Computed values

1. tetragonal gadolinium chromate(V) [I4$_{1}$22, No. 98], Mössbauer signal from 155Gd nuclei: r²SCAN isomer shift against a source in SmPd3 (Gd) 0.58 mm/s, quadrupole coupling (Gd) -1.51 mm/s, field gradient Vzz (Gd) -3.44 ×10²¹ V/m², field gradient's asymmetry (Gd) 0.96
2. GdZnInTe3 [Cmcm], 155Gd Mössbauer spectrum: r2SCAN+rVV10 isomer shift against a source in SmPd3 (Gd) 0.54 mm/s, quadrupole coupling (Gd) 1.97 mm/s, field gradient Vzz (Gd) 4.47 ×10²¹ V/m², field gradient's asymmetry (Gd) 0.51
3. Ba4GdPt3O12 [C2/m], 155Gd Mössbauer spectrum: r²SCAN isomer shift against a source in SmPd3 (Gd) 0.46 mm/s, quadrupole coupling (Gd) -1.76 mm/s, field gradient Vzz (Gd) -4.01 ×10²¹ V/m², field gradient's asymmetry (Gd) 0.16
4. hexagonal GdPdP [P6$_{3}$/mmc, No. 194], Mössbauer signal from 155Gd nuclei: r²SCAN isomer shift against a source in SmPd3 (Gd) 0.57 mm/s, quadrupole coupling (Gd) -0.40 mm/s, field gradient Vzz (Gd) -0.91 ×10²¹ V/m², field gradient's asymmetry (Gd) 0.00
5. orthorhombic GdBi$_{3}$V$_{4}$O$_{16}$ [C222, No. 21], Mössbauer signal from 155Gd nuclei: r²SCAN isomer shift against a source in SmPd3 (Gd) 0.61 mm/s, quadrupole coupling (Gd) 2.75 mm/s, field gradient Vzz (Gd) 6.25 ×10²¹ V/m², field gradient's asymmetry (Gd) 0.21
6. CsGdFeO3 [P21/m], 155Gd Mössbauer spectrum: r²SCAN isomer shift against a source in SmPd3 (Gd) 0.54 mm/s, quadrupole coupling (Gd) 8.33 mm/s, field gradient Vzz (Gd) 18.9 ×10²¹ V/m², field gradient's asymmetry (Gd) 0.99
7. Gd2CF2 [P-3m1], 155Gd Mössbauer spectrum: r²SCAN isomer shift against a source in SmPd3 (Gd) 0.47 mm/s, quadrupole coupling (Gd) 2.09 mm/s, field gradient Vzz (Gd) 4.74 ×10²¹ V/m², field gradient's asymmetry (Gd) 0.07
8. GdMnSbO6 [P312], 155Gd Mössbauer spectrum: r²SCAN isomer shift against a source in SmPd3 (Gd) 0.54 mm/s, quadrupole coupling (Gd) -4.05 mm/s, field gradient Vzz (Gd) -9.21 ×10²¹ V/m², field gradient's asymmetry (Gd) 0.01
9. GdErH2Br4 [P-6m2], 155Gd Mössbauer spectrum: r2SCAN+rVV10 isomer shift against a source in SmPd3 (Gd) 0.59 mm/s, quadrupole coupling (Gd) 4.11 mm/s, field gradient Vzz (Gd) 9.34 ×10²¹ V/m², field gradient's asymmetry (Gd) 0.00
10. Cr2GdK2RbO8 [No. 5], recoil-free γ-ray resonance absorption by gadolinium-155: r²SCAN isomer shift against a source in SmPd3 (Gd) 0.50 mm/s, quadrupole coupling (Gd) -0.83 mm/s, field gradient Vzz (Gd) -1.89 ×10²¹ V/m², field gradient's asymmetry (Gd) 0.89
11. orthorhombic GdY$_{2}$PdPt$_{2}$In$_{3}$ [Amm2, No. 38], Mössbauer signal from 155Gd nuclei: r²SCAN isomer shift against a source in SmPd3 (Gd) 0.35 mm/s, quadrupole coupling (Gd) 3.43 mm/s, field gradient Vzz (Gd) 7.80 ×10²¹ V/m², field gradient's asymmetry (Gd) 0.44
12. cubic Cs$_{2}$AgGdBr$_{6}$ [Fm$\bar{3}$m, No. 225], Mössbauer signal from 155Gd nuclei: r2SCAN+rVV10 isomer shift against a source in SmPd3 (Gd) 0.51 mm/s, quadrupole coupling (Gd) 0.00 mm/s
13. orthorhombic CsGdMgTe$_{3}$ [Cmcm, No. 63], Mössbauer signal from 155Gd nuclei: r2SCAN+rVV10 isomer shift against a source in SmPd3 (Gd) 0.54 mm/s, quadrupole coupling (Gd) 2.74 mm/s, field gradient Vzz (Gd) 6.22 ×10²¹ V/m², field gradient's asymmetry (Gd) 0.18
14. monoclinic barium gadolinium tantalate [C2/m, No. 12], Mössbauer signal from 155Gd nuclei: r²SCAN isomer shift against a source in SmPd3 (Gd) 0.45 mm/s, quadrupole coupling (Gd) -0.83 mm/s, field gradient Vzz (Gd) -1.89 ×10²¹ V/m², field gradient's asymmetry (Gd) 0.94
15. monoclinic CsRb$_{2}$GdF$_{6}$ [C2/m, No. 12], Mössbauer signal from 155Gd nuclei: r²SCAN isomer shift against a source in SmPd3 (Gd) 0.55 mm/s, quadrupole coupling (Gd) -1.36 mm/s, field gradient Vzz (Gd) -3.09 ×10²¹ V/m², field gradient's asymmetry (Gd) 0.81
16. double perovskite Gd$_{2}$MgTiO$_{6}$, Mössbauer signal from 155Gd nuclei: r²SCAN isomer shift against a source in SmPd3 (Gd) 0.54 mm/s, quadrupole coupling (Gd) -6.41 mm/s, field gradient Vzz (Gd) -14.6 ×10²¹ V/m², field gradient's asymmetry (Gd) 0.28
17. GdOsB4 [Pbam], 155Gd Mössbauer spectrum: r²SCAN isomer shift against a source in SmPd3 (Gd) 0.55 mm/s, quadrupole coupling (Gd) 3.21 mm/s, field gradient Vzz (Gd) 7.30 ×10²¹ V/m², field gradient's asymmetry (Gd) 0.29
18. monoclinic Gd$_{2}$W$_{4}$O$_{15}$ [P2$_{1}$/c, No. 14], Mössbauer signal from 155Gd nuclei: r²SCAN isomer shift against a source in SmPd3 (Gd) 0.57 mm/s, quadrupole coupling (Gd) 3.49 mm/s, field gradient Vzz (Gd) 7.93 ×10²¹ V/m², field gradient's asymmetry (Gd) 0.40
19. LaGdO2I2 [P4mm], 155Gd Mössbauer spectrum: r2SCAN+rVV10 isomer shift against a source in SmPd3 (Gd) 0.56 mm/s, quadrupole coupling (Gd) 8.10 mm/s, field gradient Vzz (Gd) 18.4 ×10²¹ V/m², field gradient's asymmetry (Gd) 0.00
20. orthorhombic GdAuSnTe$_{3}$ [Cmcm, No. 63], Mössbauer signal from 155Gd nuclei: r2SCAN+rVV10 isomer shift against a source in SmPd3 (Gd) 0.61 mm/s, quadrupole coupling (Gd) -3.07 mm/s, field gradient Vzz (Gd) -6.98 ×10²¹ V/m², field gradient's asymmetry (Gd) 0.44
21. GdNiSb2 [P4/nmm], 155Gd Mössbauer spectrum: r²SCAN isomer shift against a source in SmPd3 (Gd) 0.63 mm/s, quadrupole coupling (Gd) -1.63 mm/s, field gradient Vzz (Gd) -3.71 ×10²¹ V/m², field gradient's asymmetry (Gd) 0.00
22. cubic Gd$_{3}$Ni$_{6}$Ga$_{2}$ [Im$\bar{3}$m, No. 229], Mössbauer signal from 155Gd nuclei: r²SCAN isomer shift against a source in SmPd3 (Gd) 0.14 mm/s, quadrupole coupling (Gd) 6.46 mm/s, field gradient Vzz (Gd) 14.7 ×10²¹ V/m², field gradient's asymmetry (Gd) 0.00
23. tetragonal BaGd$_{2}$Sc$_{2}$O$_{7}$ [P4$_{2}$/mnm, No. 136], Mössbauer signal from 155Gd nuclei: r²SCAN isomer shift against a source in SmPd3 (Gd) 0.53 mm/s, quadrupole coupling (Gd) 4.45 mm/s, field gradient Vzz (Gd) 10.1 ×10²¹ V/m², field gradient's asymmetry (Gd) 0.47
24. GdCI [C2/m], 155Gd Mössbauer spectrum: r2SCAN+rVV10 isomer shift against a source in SmPd3 (Gd) 0.59 mm/s, quadrupole coupling (Gd) -5.33 mm/s, field gradient Vzz (Gd) -12.1 ×10²¹ V/m², field gradient's asymmetry (Gd) 0.34
25. monoclinic GdAg$_{3}$P$_{2}$S$_{8}$ [C2/c, No. 15], Mössbauer signal from 155Gd nuclei: r²SCAN isomer shift against a source in SmPd3 (Gd) 0.59 mm/s, quadrupole coupling (Gd) 4.07 mm/s, field gradient Vzz (Gd) 9.25 ×10²¹ V/m², field gradient's asymmetry (Gd) 0.68
26. tetragonal GdY$_{3}$Ag$_{4}$ [P4/mmm, No. 123], Mössbauer signal from 155Gd nuclei: r²SCAN isomer shift against a source in SmPd3 (Gd) 0.16 mm/s, quadrupole coupling (Gd) -1.16 mm/s, field gradient Vzz (Gd) -2.64 ×10²¹ V/m², field gradient's asymmetry (Gd) 0.00
27. monoclinic Li$_{3}$Gd(BO$_{3}$)$_{2}$ [P2$_{1}$/c, No. 14], Mössbauer signal from 155Gd nuclei: r²SCAN isomer shift against a source in SmPd3 (Gd) 0.54 mm/s, quadrupole coupling (Gd) -5.53 mm/s, field gradient Vzz (Gd) -12.6 ×10²¹ V/m², field gradient's asymmetry (Gd) 0.65
28. orthorhombic RbGdHgS$_{3}$ [Cmcm, No. 63], Mössbauer signal from 155Gd nuclei: r2SCAN+rVV10 isomer shift against a source in SmPd3 (Gd) 0.54 mm/s, quadrupole coupling (Gd) 3.34 mm/s, field gradient Vzz (Gd) 7.58 ×10²¹ V/m², field gradient's asymmetry (Gd) 0.45
29. orthorhombic Gd$_{2}$HfS$_{5}$ [Pnma, No. 62], Mössbauer signal from 155Gd nuclei: r²SCAN isomer shift against a source in SmPd3 (Gd) 0.61 mm/s, quadrupole coupling (Gd) 3.41 mm/s, field gradient Vzz (Gd) 7.74 ×10²¹ V/m², field gradient's asymmetry (Gd) 0.57
30. half-Heusler GdNiBi, Mössbauer signal from 155Gd nuclei: r²SCAN isomer shift against a source in SmPd3 (Gd) 0.44 mm/s, quadrupole coupling (Gd) -0.01 mm/s, field gradient Vzz (Gd) -0.032 ×10²¹ V/m², field gradient's asymmetry (Gd) 0.00
31. cubic NaGdCu$_{6}$O$_{8}$ [Pm$\bar{3}$, No. 200], Mössbauer signal from 155Gd nuclei: r²SCAN isomer shift against a source in SmPd3 (Gd) 0.50 mm/s, quadrupole coupling (Gd) 0.41 mm/s, field gradient Vzz (Gd) 0.92 ×10²¹ V/m², field gradient's asymmetry (Gd) 0.42
32. monoclinic RbGd(SO$_{4}$)$_{2}$·H$_{2}$O [P2$_{1}$/c, No. 14], Mössbauer signal from 155Gd nuclei: r²SCAN isomer shift against a source in SmPd3 (Gd) 0.61 mm/s, quadrupole coupling (Gd) -1.80 mm/s, field gradient Vzz (Gd) -4.08 ×10²¹ V/m², field gradient's asymmetry (Gd) 0.88